P at the Sb position (site 1 of 7) in monoclinic In7GaAsSb7 (space group Cm) (substitution level 1/21) was studied in r2SCAN meta-GGA, where its substitution energy E_sub equals -0.12 eV. Bi at the W position in tetragonal NbW2MoCo8 (space group P-4m2) (substitution level 1/4) was studied in PBEsol+DMFT, where its largest lasting magnetic moment of any d shell in the paramagnetic regime equals 0.393 μ_B and its maximum short-time (τ = 0) d-shell moment equals 1.804 μ_B. A neutral Y vacancy in YAuSi (space group P63/mmc) (24-atom cell, from the pure elements) was studied in rVV10, where its E_f equals 3.60 eV. a (10-11)-oriented rhombohedral Pd3Te4 surface (space group R-3m) (thickness t = 10.5 Å) was studied in DFT-LDA, where its mean density of states in a window of roughly ±0.2 eV centred on E_F equals 0.602 states/eV per atom.